DFT results

1. LaSn (Cmcm), +4.5% shear strain between [100] and [010]: r2SCAN meta-GGA mean nearest-neighbor separation 3.186 Å, minimum distance from La to its nearest neighbors 3.328 Å, maximum distance from La to its first-shell neighbors 3.660 Å
2. Pd2TeSeO6 (Cm), +2% uniaxial strain along [010], other dimensions held: rVV10 mean nearest-neighbor separation 1.885 Å, minimum distance from Se to its nearest neighbors 1.740 Å, maximum distance from Se to its first-shell neighbors 1.881 Å
3. Sn2Si2CGe3 (Cmm2), +1.5% shear strain between [001] and [010]: r2SCAN meta-GGA mean nearest-neighbor separation 2.233 Å, minimum distance from Sn to its nearest neighbors 2.304 Å, maximum distance from Sn to its first-shell neighbors 2.595 Å
4. Cr2Ru3Rh3Hg4 (Pmmm), on the lattice of Cr2Ru3Rh3Zn4: DFT (PBEsol) mean nearest-neighbor separation 2.523 Å, Hg-site bond length averaged over the 14 nearest neighbours 2.781 Å
5. VTa3C3Si (R3m), on the lattice of ZrTa3C3Si: r2SCAN meta-GGA mean nearest-neighbor separation 2.282 Å, V-site bond length averaged over the 6 nearest neighbours 2.202 Å
6. Cu3NbS4 (P-43m), on the lattice of Cu3VS4: DFT (PBEsol) mean nearest-neighbor separation 2.308 Å, Nb-site bond length averaged over the 4 nearest neighbours 2.308 Å
7. TaV2 (Fd-3m), on the lattice of TaMo2: r2SCAN meta-GGA mean nearest-neighbor separation 2.769 Å, V-site bond length averaged over the 6 nearest neighbours 2.619 Å
8. Mg6GeO8 (Fm-3m), +1.6% biaxial strain in the (001) plane, other dimensions held: HSE06 hybrid DFT mean nearest-neighbor separation 2.011 Å, minimum distance from Mg to its nearest neighbors 2.095 Å, maximum distance from Mg to its first-shell neighbors 2.139 Å
9. Pu2C3-type Y2C3, -3% uniaxial strain along [110], other dimensions held: r2SCAN meta-GGA mean nearest-neighbor separation 1.782 Å, maximum distance from Y to its first-shell neighbors 3.017 Å
10. Co3BSn (Pm-3m), +1.5% shear strain between [001] and [110]: r2SCAN meta-GGA mean nearest-neighbor separation 2.071 Å, minimum distance from B to its nearest neighbors 1.915 Å, maximum distance from B to its first-shell neighbors 1.915 Å
11. Sn3Cd3SSe5 (P3m1), on the lattice of Pb3Cd3SSe5: r2SCAN meta-GGA mean nearest-neighbor separation 2.736 Å, Sn-site bond length averaged over the 4 nearest neighbours 2.907 Å
12. InSc2CSn (P4/mmm), on the lattice of AgSc2CSn: r2SCAN meta-GGA mean nearest-neighbor separation 2.423 Å, In-site bond length averaged over the 2 nearest neighbours 2.220 Å
13. YTeSe2O (P4/nmm), on the lattice of LaTeSe2O: r2SCAN meta-GGA mean nearest-neighbor separation 2.544 Å, Y-site bond length averaged over the 4 nearest neighbours 2.319 Å
14. VOF2 (Imm2), spins 90° spiral: rev-vdW-DF2 mean nearest-neighbor separation 1.801 Å
15. BaPtO3 (P63/mmc), on the lattice of BaNiO3: HSE06 hybrid DFT mean nearest-neighbor separation 2.156 Å, Pt-site bond length averaged over the 6 nearest neighbours 1.990 Å
16. Ag5Pt4Ni (Pmmm), on the lattice of Co5Pt4Ni: DFT (PBEsol) mean nearest-neighbor separation 2.541 Å, Ag-site bond length averaged over the 12 nearest neighbours 2.602 Å